First-principles data

Formula, System, Theory, Remark, Distance from the Y solute to the nearest N atom [Å], Distance from the Y solute to the nearest Cu atom [Å], Distance from the Y solute to the nearest Si atom [Å], net Bader charge of the Y solute [e], Hirshfeld magnetic moment of the Y solute [μ_B], Voronoi volume of the Y solute [Å³]
"Y at the Cu/β-Si3N4 coincidence phase boundary, (111) plane of Cu against (0001) plane of β-Si3N4", "most stable site, one solute atom per 0.50 nm², matched at 9:1 surface cells, rotated by 0°, Si3N4 strained by -0.3% and -0.3%", DFT-r2SCAN, "an idealized interface, with no sites tried inside the Si3N4", 2.39, 2.68, 2.94, 1.92, 0.00, 15.8